First-principles data

CdIn4As4Se (R3m), neutral Se vacancy, Se-rich | DFT-r2SCAN | defect formation enthalpy ΔHf 2.85 eV
Zr3WN6 (No. 45), neutral missing N atom, N-rich | DFT-r2SCAN | defect formation enthalpy ΔHf 2.90 eV
boron nitride (No. 216), neutral missing N atom, N-rich | DFT-r2SCAN | defect formation enthalpy ΔHf 8.44 eV
ordered Cd0.25Zn0.75O (No. 156), neutral missing Zn atom, Zn-rich | DFT-r2SCAN | defect formation enthalpy ΔHf 5.54 eV